formula; space group; system; method; result; measured
Sc-Zr-Co-Al compound ScZrCoAl3; P-3m1; (20-21) surface; DFT (r2SCAN); E_surf 1.75 J m-2; -
La3Si4; Immm; -; DFT (r2SCAN); heat of formation -0.78 eV atom⁻¹; -
NbKrF7; P2_1/c; -; hybrid DFT (HSE06); computed minimum direct band gap 5.49 eV; -
CaY7B16 (calcium yttrium boride); P6/mmm; -; DFT (r2SCAN); bulk modulus B 161 GPa; -
MgZn6O7 (magnesium zinc oxide); R3; -; hybrid DFT (HSE06); heat of formation -1.70 eV atom⁻¹; -
KNaBaCu4O8; Pmmn; -; DFT (r2SCAN); magnetic moment per atom 0.00 μB per atom; -
ZrPo2; P-3m1; scheme: MBD-FI, parts: layers; HSE06+TS (on r²SCAN+D4's structures); HSE06+TS exfoliation energy 31.1 meV/Å^2; -
Ac3AuSiSe7; P6_3; -; r²SCAN+rVV10, without spin-orbit coupling, averaged at 300 K, over all directions; avg. mh* 1.68 m0; -
LaCrSi2 (lanthanum chromium silicide); Cmcm; (061) surface; DFT (r2SCAN); E_vac − EF 3.68 eV; -
CuGe6Te7; R3; (12-32) surface; r²SCAN+rVV10; E_surf 0.39 J m-2; -
ordered Sn0.1Si0.9; P2/c; -; r²SCAN+rVV10; bulk modulus B 91 GPa; -
TaNi2Pt; I4/mmm; (110) surface, no spin; DFT (r2SCAN); E_vac − EF 4.63 eV; -
KBa5BiZn3Ge5O21; P2_1; element: O, face: (0 0 1); DFT (r2SCAN); E_f(V_O) at the surface 1.84 eV; -
CrSi2O7; C2; (201) surface, without spin polarization; DFT (r2SCAN); E_vac − EF 7.42 eV; -
BeSnP2 (beryllium tin phosphide); P-4m2; -; r²SCAN+rVV10; "crystal density 3.96 g cm⁻³; formation energy ΔEcp relative to the most competing phases 14 meV per atom; atomization energy per atom 3.90 eV atom⁻¹"; -
TlMnF3; Pm-3m; -; r²SCAN+U; "crystal density 6.88 g cm⁻³; formation energy ΔEcp relative to the most competing phases -25 meV per atom"; density = 6.79 g/cm³ (cubic perovskite)